First-principles data

| Compound | Space group | Case | Functional | Remark | Result |
|---|---|---|---|---|---|
| individual Ga atom on a free-standing 1H-WSe₂ membrane with a defect cut from its upper face by removing one W and three Se atoms bonded to it | - | - | HSE06+rVV10 on r2SCAN+rVV10 geometries | the same calculation in r2SCAN+rVV10 missed its lab check | E_sheet + E_free atom − E_sheet+atom at the most stable site 3.30 eV; transition-state energy for penetration relative to the free atom -2.36 eV; energy at the most stable site relative to an adatom on the pristine sheet -2.37 eV; energy change from an adatom on the pristine sheet to the transition state for crossing the sheet -1.43 eV |
| hexagonal La2O3 | P-3m1 | Zr on La's site, charge 0, spin 1/2, about Cs symmetry, nucleus: La with 7 O at 2.37 to 2.95 Å, 3.57 Å from the atom with the most spin, mean of 2 alike | PBEsol on HSE06 geometries | hardly checked against measurements for such a metal; this charge is never the stable one; the isotropic part lacks core polarization | isotropic part of the ¹³⁹La hyperfine tensor -3.48 MHz; anisotropic ¹³⁹La hyperfine coupling constant b (A∥ = a + 2b) 4.78 MHz |
| amorphous Ga-Zn oxide (Ga:Zn = 1:1) | - | Zn atom (bonded to 4 O; 3.26 Å from the defect) at an O vacancy with one H 2.4 Å away (charge -1; as H on metal; the missing O was bonded to 1 Ga and 2 Zn; the metals nearest to the vacant site are Ga at 1.4 Å, Zn at 1.6 Å, Zn at 1.7 Å, Ga at 3.3 Å and Ga at 3.4 Å) | HSE06 on r2SCAN geometries | such values missed their lab check; a learned potential made the glass; metals trap two of the electrons | ⁶⁷Zn quadrupolar coupling constant C_Q 36.3 MHz |
| the reaction H2* → 2 H* on Al/Rh-terminated RhAl(110) precovered with 3.0 N(CH3)2 per nm² | - | 1.01 nm² cell | rev-vdW-DF2 | not checked against measurements; it may split as it lands | energy change of the surface reaction, each species adsorbed on its own -0.68 eV |
| HfZrO4 | Pc | W on Hf's site, polar orthorhombic phase, Hf and Zr in alternate (001) planes, charge -1, spin 3/2, about C1 symmetry, nucleus: O with 1 Zr at 2.11 Å, 1 Hf at 2.12 Å and 1 W at 2.13 Å, 2.13 Å from the atom with the most spin | DD-PBE0 on HSE06 geometries | the sign means little, as η is near 1 | ¹⁷O quadrupole coupling constant 2.09 MHz |
| MgO (magnesium oxide) | - | Au_Mg, M_tot = 0 μ_B at q = +3, M_tot = 1 μ_B at q = +2 | HSE06 hybrid DFT | such values missed their lab check | lattice relaxation energy in charge state +3, starting from the relaxed structure of charge state +2 1.47 eV; dimensionless Huang–Rhys coupling constant S for the defect relaxing in charge state +3 from its charge +2 geometry 20; ħΩ (charge +3, +3/+2 configuration coordinate) 69 meV; lattice relaxation energy in charge state +2, starting from the relaxed structure of charge state +3 1.62 eV; dimensionless Huang–Rhys coupling constant S for the defect relaxing in charge state +2 from its charge +3 geometry 24; ħΩ (charge +2, +3/+2 configuration coordinate) 63 meV |
| O dangling bond (one Hf back-bond) near the a-HfO₂/1L-WSe₂ interface | - | d_int = 1.3 Å (in a-HfO₂, from interface #1) | TASK | one site in one model; one charge is only metastable; includes a wider rearrangement of the stack; the same calculation in HSE06 missed its lab check | E(+1/-1) − Ev, 1L-WSe₂ -0.11 eV |
| amorphous ternary oxide containing gallium and zinc in a mole ratio of 2 to 1 | - | O atom (bonded to 2 Ga and 1 Zn; 3.50 Å from the defect) at an O vacancy holding one H (charge +1; as H on metal; the missing O was bonded to 2 Ga and 2 Zn; nearest metals Ga at 1.7 Å, Ga at 2.2 Å, Zn at 2.5 Å, Zn at 2.5 Å and Zn at 2.9 Å) | r2SCAN meta-GGA | such values missed their lab check; a learned potential made the glass | oxygen-17 quadrupolar coupling C_Q 4.19 MHz; electric field gradient asymmetry parameter 0.18 |
| OH-terminated α-cristobalite SiO₂(101), 4.9 single SiOH/nm² | - | reaction O-Mn(EtCp)* + H2 → O-MnH* + EtCpH (co-reactant's ligand exchange; following O-H* + Mn(EtCp)2 → O-Mn(EtCp)* + EtCpH; the grafted Mn is bonded to one O and one OH of the surface), in-plane supercell area 1.63 nm² | HSE06-D3(BJ)//r2SCAN+rVV10 | not checked against measurements | reactant adsorption energy (negative if bound) -0.07 eV; reaction energy ΔE, separated reactants → separated products 1.23 eV; E(adsorbed products) − E(separated reactants), before desorption 0.36 eV; product desorption energy 0.87 eV |
| C at an interstitial site near the interface between (0001)-oriented 4H-SiC and its Al₂O₃ overlayer | - | 4.0 Å into the amorphous Al₂O₃ from interface 2, the C face, (0001̄), of 4H-SiC against Al₂O₃, bonded to 1 Al + 2 O at charge +2, bonded to 5 Al at charge -4 | HSE06 hybrid DFT | one site in one model; a metastable level; the glass itself may hold the carrier; includes a wider rearrangement of the stack; not converged with the cell's size; its depth differs with its charge; this method missed its lab check; includes rebonding | vertical (-3 → -2) level relative to the valence band maximum of 4H-SiC 0.53 eV; Franck-Condon relaxation energy in charge state -2 after the vertical transition from -3 1.78 eV; mass-weighted atomic displacement on charge capture or emission, ΔQ (-2/-3) 10.2 amu^½ Å |
| formation of 2 SiH₃* from Si₂H₆* on Mo(110) at a precoverage of 1.7 (CH₃)₃CN nm⁻² | - | slab cell with a surface area of 1.75 nm² | RPBE//rev-vdW-DF2 | an adsorbed state may be short-lived; only a state on top of the layer, and a chemisorbed one may have been missed; it may split as it lands; the path may rise further; only an estimate, as no saddle converged; further bonds break past the saddle; the reactant is unbound in this method, so this means little | activation energy from the adsorbed reactant 1.04 eV |
| attack of aqueous F⁻ on the oxide of SiGe (modeled by the Ge(OH)F₂-OSiH₃ cluster) with rupture of the Ge–O bond | - | explicit solvation by 3 further H2O, 1 mol dm⁻³ etchant, by an associative mechanism | ωB97M-V/C-PCM//B3LYP-D4 | this method missed its lab check; in ωB97M-V/SMD it lies below a neighboring minimum, so is no barrier from that side | relative Gibbs energy of TS2 (hydrogen transfer, 25 °C, separated reactants as zero) -23.7 kJ mol⁻¹; ΔG_TS4 relative to the sum of the isolated reactants (H transfer, T = 25 °C) -12.1 kJ mol⁻¹ |
| Ru(EtCp)2 adsorbed on Ru(10-15) precovered with 5.9 NH per nm² | - | slab cell with a surface area of 1.69 nm² | rev-vdW-DF2 | the layer rearranges into a higher form than its reference, and a lower one may exist; an adsorbate's ring lies on the surface, and has nearly left its metal; an adsorbed state may be short-lived; the search may have missed a lower arrangement of the layer | net atoms-in-molecules (AIM) charge of the adsorbate -0.43 e; ΔΦ_ads -0.63 eV; top harmonic vibrational frequency of the adsorbed species 3116 cm-1 |
| amorphous Ga-Zn oxide (Ga:Zn = 1:5) | - | Zn atom (bonded to 4 O at 1.90 to 2.08 Å), defect-free, quenched sample 4 | LAK on r2SCAN geometries | such values missed their lab check; a learned potential made the glass | ⁶⁷Zn quadrupolar coupling constant C_Q 24.3 MHz |
| the reaction H2* + Cl* → HCl* + H* on Al-terminated Al3Ta(110) precovered with 8.6 Cl per nm² | - | 1.4 nm² cell | harmonic transition-state theory on optB88-vdW//rev-vdW-DF2 | the same calculation in rev-vdW-DF2 missed its lab check on clean surfaces' barriers; the surface itself rearranges; an adsorbed state may be short-lived; the layer has a lower arrangement that the search missed; may include a further rebuilding of the surface | log10 of the forward reaction rate per site in s⁻¹ at unit coverages and 200 °C -10.0; log10 of the forward reaction rate per site in s⁻¹ at unit coverages and 300 °C -6.7; log10 of the forward reaction rate per site in s⁻¹ at unit coverages and 400 °C -4.4 |
| the reaction CCHCHCHC* → CHCHCHC* + C* on Ir(111) precovered with 3.9 N per nm² | - | 1.03 nm² cell | r2SCAN+rVV10//rev-vdW-DF2 | not checked against measurements | energy change of the surface reaction, each species adsorbed on its own 1.08 eV |